First-principles data

intermetallic Co<sub>8</sub>Au in I4/mmm was studied in EAM (force field), where its C44 equals 86.19 GPa, its ν<sub>VRH</sub> equals 0.358, its longitudinal sound speed in the polycrystalline material equals 4.856 km s⁻¹, its polycrystalline transverse sound velocity equals 2.283 km s⁻¹ and its θ<sub>D</sub> from elastic constants equals 335.9 K.
Within DFT-r2SCAN, a thin film exposing the (10-10) face of intermetallic Cu<sub>7</sub>Zn<sub>2</sub> (about 12 Å thick, with Au for the outermost Cu) is found to have a workfunction of 4.90 eV.
Co<sub>Cu</sub> in CaCu<sub>2</sub>SiS<sub>4</sub> in I-42m (1 in 8) was studied in DFT (LDA), where its cell spin magnetic moment equals 2 μB and its highest spin moment of any atom equals 1.627 μB.
Ge<sub>Al</sub> in L21 TiCu<sub>2</sub>Al (1 in 8) was studied in DFT-PBEsol, where its substitutional energy equals 0.69 eV.
Within HISS, a 2D sheet of C<sub>3</sub>NH<sub>5</sub>Br in P-1 (1 layer) is found to have an IP of 8.04 eV.
Within DFT-HSE06, V2MoB4 in Immm is found to have a mean density of states in a window of roughly ±0.4 eV centred on E<sub>F</sub> of 0.303 states/eV per atom.
Within DFT-PBEsol, Zn<sub>Mg</sub> in intermetallic MgHf<sub>2</sub>Zr in P4mm (1 in 9) is found to have a mean density of states in a window of roughly ±0.4 eV centred on E<sub>F</sub> of 0.900 states/eV per atom.
Within DFT (LDA), the (001) face of tantalum vanadium silicide (TaV<sub>2</sub>Si<sub>6</sub>) in C222 (19.2 Å film) (remark: doubtful: it includes the strain energy of another functional's geometry) is found to have a surface energy γ of 2.51 J m⁻².